Simulation summary

Calculations on an O atom (bonded to 3 In at 2.06 to 2.15 Å) in amorphous In-Ga-Zn oxide (In:Ga:Zn = 3:2:1) (defect-free, quenched sample 8) with LAK on r²SCAN geometries (remark: such values missed their lab check; a learned potential made the glass) yield a quadrupole coupling C_Q of ¹⁷O of -3.99 MHz.

With LAK on r²SCAN geometries, we obtain for an O atom (bonded to 1 In and 2 Ga; 3.49 Å from the defect) at an O vacancy holding one H (charge -1; as H on metal; the missing O was bonded to 3 Ga; nearest metals Ga at 1.6 Å, In at 2.2 Å, Ga at 2.3 Å, Ga at 2.9 Å and Ga at 3.4 Å) in amorphous indium gallium oxide with an atomic In:Ga ratio of 1:2 (remark: such values missed their lab check; a learned potential made the glass; metals trap two of the electrons, and in HSE06 such forms are almost never as stable as charge +1) a quadrupole coupling C_Q of ¹⁷O of 4.86 MHz.

Calculations on an O atom (bonded to 2 In and 1 Zn at 1.88 to 2.13 Å) in amorphous In-Zn oxide (In:Zn = 2:1) (defect-free, quenched sample 6) with r²SCAN with semicore states (remark: such values missed their lab check; a learned potential made the glass) yield a quadrupole coupling C_Q of ¹⁷O of 5.71 MHz.

With LAK on r²SCAN geometries, we obtain for an O atom (bonded to 2 In, 1 Ga and 1 Zn; 2.98 Å from the defect) at interstitial H (charge -1; as a hydroxyl; nearest metals In at 2.6 Å, In at 2.6 Å, Ga at 2.7 Å, Ga at 2.8 Å and Ga at 3.0 Å) in amorphous mixed oxide of indium, gallium and zinc in the atomic proportions 1:2:1 (remark: such values missed their lab check; a learned potential made the glass; metals trap two of the electrons, and in HSE06 such forms are almost never as stable as charge +1; includes a lasting rearrangement of the glass) a quadrupole coupling C_Q of ¹⁷O of -2.29 MHz.

With r²SCAN, we obtain for an O atom (bonded to 1 In and 2 Ga; 3.67 Å from the defect) at an O vacancy (charge 0; the missing O was bonded to 2 In and 2 Ga; nearest metals In at 1.9 Å, Ga at 1.9 Å, Ga at 2.4 Å, In at 2.4 Å and In at 3.6 Å) in amorphous mixed oxide of indium, gallium and zinc in the atomic proportions 2:3:1 (remark: such values missed their lab check; a learned potential made the glass) a quadrupole coupling C_Q of ¹⁷O of 5.59 MHz and a field-gradient asymmetry η of 0.36.

Calculations on an O atom (bonded to 1 In, 2 Ga and 1 Zn at 1.82 to 2.52 Å) in amorphous mixed oxide of indium, gallium and zinc in the atomic proportions 1:4:1 (melt-quench model no. 4, without defects) with LAK on r²SCAN geometries (remark: such values missed their lab check; a learned potential made the glass; the sign means little, as η is near 1) yield a quadrupole coupling C_Q of ¹⁷O of 4.01 MHz.

Calculations on an O atom (bonded to 3 Ga at 1.80 to 2.00 Å) in amorphous indium gallium oxide with an atomic In:Ga ratio of 1:5 (melt-quench model no. 7, without defects) with LAK on r²SCAN geometries (remark: such values missed their lab check; a learned potential made the glass) yield a quadrupole coupling C_Q of ¹⁷O of 4.92 MHz.

Calculations on an O atom (bonded to 1 Ga and 3 Zn; 2.82 Å from the defect) at an O vacancy holding one H (charge +1; as H on metal; the missing O was bonded to 2 Ga and 1 Zn; nearest metals Ga at 1.5 Å, Ga at 2.1 Å, Zn at 2.3 Å, Ga at 3.3 Å and Ga at 3.4 Å) in amorphous gallium zinc oxide with an atomic Ga:Zn ratio of 1:1 with r²SCAN (remark: such values missed their lab check; a learned potential made the glass) yield a quadrupole coupling C_Q of ¹⁷O of -3.56 MHz and a field-gradient asymmetry η of 0.08.

Calculations on an O atom (bonded to 3 Ga; 3.90 Å from the defect) at an O vacancy (charge +2; the missing O was bonded to 4 Ga; nearest metals Ga at 2.1 Å, Ga at 2.1 Å, Ga at 2.3 Å, Ga at 2.4 Å and Ga at 3.1 Å) in amorphous form of Ga2O3 with LAK on r²SCAN geometries (remark: such values missed their lab check; a learned potential made the glass) yield a quadrupole coupling C_Q of ¹⁷O of 5.47 MHz.

Calculations on an O atom (bonded to 3 Ga at 1.84 to 1.93 Å) (the lower in coupling of 2 such) in amorphous gallium zinc oxide with an atomic Ga:Zn ratio of 5:1 (melt-quench model no. 3, without defects) with r²SCAN with semicore states (remark: such values missed their lab check; a learned potential made the glass) yield a quadrupole coupling C_Q of ¹⁷O of 5.97 MHz.

Calculations on an O atom (bonded to 2 Ga and 1 Zn; 3.19 Å from the defect) at an O vacancy (charge +2; the missing O was bonded to 2 Ga and 2 Zn; nearest metals Ga at 2.1 Å, Ga at 2.3 Å, Zn at 2.4 Å, Zn at 2.7 Å and Ga at 3.6 Å) in amorphous Ga-Zn oxide (Ga:Zn = 2:1) with r²SCAN (remark: such values missed their lab check; a learned potential made the glass) yield a quadrupole coupling C_Q of ¹⁷O of 3.69 MHz and a field-gradient asymmetry η of 0.87.

Calculations on an O atom (bonded to 2 In, 1 Ga and 1 Zn; to 2 In and 1 Ga without the defect; 2.48 Å from the defect) at an O vacancy holding two H (charge 0; as two H on metals; the missing O was bonded to 1 In, 1 Ga and 1 Zn; nearest metals Ga at 1.7 Å, Zn at 2.1 Å, In at 2.2 Å, Zn at 3.4 Å and Ga at 3.5 Å) in amorphous mixed oxide of indium, gallium and zinc in the atomic proportions 2:1:2 with LAK on r²SCAN geometries (remark: such values missed their lab check; a learned potential made the glass) yield a quadrupole coupling C_Q of ¹⁷O of 2.79 MHz.

Calculations on an O atom (bonded to 3 In; 3.71 Å from the defect) at an O vacancy holding one H (charge -1; as H on metal; the missing O was bonded to 3 In; nearest metals In at 1.7 Å, In at 1.9 Å, In at 2.3 Å, Zn at 3.0 Å and In at 3.8 Å) in amorphous indium zinc oxide with an atomic In:Zn ratio of 5:1 with HSE06 on r²SCAN geometries (remark: such values missed their lab check; a learned potential made the glass; it may ionize in a larger cell; metals trap two of the electrons, and in HSE06 such forms are almost never as stable as charge +1) yield a quadrupole coupling C_Q of ¹⁷O of 5.34 MHz.

With HSE06 on r²SCAN geometries, we obtain for an O atom (bonded to 1 In, 1 Ga and 2 Zn; 3.45 Å from the defect) at two interstitial H from a split H2 (charge 0; as one H on metal and a hydroxyl; the metals nearest to either H are Zn at 1.7 Å, Zn at 1.8 Å, Zn at 2.2 Å, In at 2.6 Å and In at 2.8 Å) in amorphous mixed oxide of indium, gallium and zinc in the atomic proportions 2:1:3 (remark: such values missed their lab check; a learned potential made the glass) a quadrupole coupling C_Q of ¹⁷O of -2.13 MHz.

Calculations on an O atom (bonded to 2 In and 2 Ga; 3.91 Å from the defect) at interstitial H (charge +1; as a hydroxyl; nearest metals Ga at 2.4 Å, Ga at 2.4 Å, Ga at 2.4 Å, In at 2.8 Å and In at 2.9 Å) in amorphous indium gallium oxide with an atomic In:Ga ratio of 2:1 with HSE06 on r²SCAN geometries (remark: such values missed their lab check; a learned potential made the glass) yield a quadrupole coupling C_Q of ¹⁷O of 3.26 MHz.

Calculations on an O atom (bonded to 2 In and 3 Zn at 2.10 to 2.41 Å) in amorphous indium zinc oxide with an atomic In:Zn ratio of 1:5 (melt-quench model no. 6, without defects) with LAK on r²SCAN geometries (remark: such values missed their lab check; a learned potential made the glass) yield a quadrupole coupling C_Q of ¹⁷O of 1.45 MHz.

Calculations on an O atom (bonded to 3 In and 1 Ga; to 3 In without the defect; 3.54 Å from the defect) at interstitial H (charge -1; as H on metal; nearest metals In at 1.8 Å, In at 3.1 Å, In at 3.4 Å, In at 3.5 Å and In at 3.5 Å) in amorphous mixed oxide of indium, gallium and zinc in the atomic proportions 4:1:1 with HSE06 on r²SCAN geometries (remark: such values missed their lab check; a learned potential made the glass; usually not the lowest form at this charge) yield a quadrupole coupling C_Q of ¹⁷O of 2.90 MHz.

With LAK on r²SCAN geometries, we obtain for an O atom (bonded to 2 In and 1 Ga; 3.31 Å from the defect) at an O vacancy holding one H (charge -1; as H on metal; the missing O was bonded to 4 In; nearest metals In at 2.0 Å, In at 2.0 Å, In at 2.5 Å, In at 2.5 Å and Zn at 3.4 Å) in amorphous mixed oxide of indium, gallium and zinc in the atomic proportions 10:1:1 (remark: such values missed their lab check; a learned potential made the glass; it may ionize in a larger cell; metals trap two of the electrons, and in HSE06 such forms are almost never as stable as charge +1) a quadrupole coupling C_Q of ¹⁷O of 3.13 MHz.

With LAK on r²SCAN geometries, we obtain for an O atom (bonded to 2 In and 1 Ga at 1.82 to 2.11 Å) in amorphous indium gallium oxide with an atomic In:Ga ratio of 3:1 (melt-quench model no. 7, without defects) (remark: such values missed their lab check; a learned potential made the glass) a quadrupole coupling C_Q of ¹⁷O of 5.03 MHz.

With LAK on r²SCAN geometries, we obtain for an O atom (bonded to 1 In and 2 Ga; 2.80 Å from the defect) at an O vacancy holding two H (charge 0; as two H on metals; the missing O was bonded to 1 In, 1 Ga and 1 Zn; nearest metals Ga at 1.7 Å, Zn at 2.0 Å, In at 2.6 Å, Zn at 3.0 Å and In at 3.6 Å) in InGaZnO4 (amorphous, low density, 5.24 g/cm³) (remark: such values missed their lab check; a learned potential made the glass; includes a lasting rearrangement of the glass) a quadrupole coupling C_Q of ¹⁷O of 5.09 MHz.

With r²SCAN, we obtain for an O atom (bonded to 1 Ga and 2 Zn; 3.09 Å from the defect) at interstitial H (charge -1; as a hydroxyl; nearest metals Zn at 2.4 Å, Zn at 2.5 Å, Ga at 2.6 Å, Zn at 2.7 Å and Ga at 3.2 Å) in amorphous gallium zinc oxide with an atomic Ga:Zn ratio of 1:2 (remark: such values missed their lab check; a learned potential made the glass; the structure isn't a minimum in HSE06; metals trap two of the electrons, and in HSE06 such forms are almost never as stable as charge +1; includes a lasting rearrangement of the glass) a quadrupole coupling C_Q of ¹⁷O of 3.32 MHz and a field-gradient asymmetry η of 0.45.

With r²SCAN, we obtain for an O atom (bonded to 2 In and 1 Ga; 3.65 Å from the defect) at an O vacancy (charge 0; the missing O was bonded to 2 In and 1 Ga; nearest metals In at 1.6 Å, Ga at 1.7 Å, In at 2.2 Å, In at 3.1 Å and Zn at 3.5 Å) in amorphous mixed oxide of indium, gallium and zinc in the atomic proportions 3:1:1 (remark: such values missed their lab check; a learned potential made the glass) a quadrupole coupling C_Q of ¹⁷O of 3.54 MHz and a field-gradient asymmetry η of 0.58.

With HSE06 on r²SCAN geometries, we obtain for an O atom (bonded to 4 In; 3.62 Å from the defect) at interstitial H (charge -1; as a hydroxyl; nearest metals In at 2.5 Å, In at 2.7 Å, In at 2.8 Å, In at 2.9 Å and In at 2.9 Å) in amorphous form of In2O3 (remark: such values missed their lab check; a learned potential made the glass; it may ionize in a larger cell; metals trap two of the electrons, and in HSE06 such forms are almost never as stable as charge +1; includes a lasting rearrangement of the glass) a quadrupole coupling C_Q of ¹⁷O of 2.10 MHz.

With HSE06 on r²SCAN geometries, we obtain for an O atom (bonded to 2 In and 1 Ga; 3.04 Å from the defect) at an O vacancy holding one H (charge -1; as H on metal; the missing O was bonded to 1 In, 2 Ga and 1 Zn; nearest metals Ga at 1.6 Å, Ga at 1.6 Å, Zn at 2.1 Å, In at 2.1 Å and In at 3.7 Å) in amorphous In-Ga-Zn oxide (In:Ga:Zn = 2:1:1) (remark: such values missed their lab check; a learned potential made the glass; it may ionize in a larger cell; metals trap two of the electrons, and in HSE06 such forms are almost never as stable as charge +1) a quadrupole coupling C_Q of ¹⁷O of 4.33 MHz.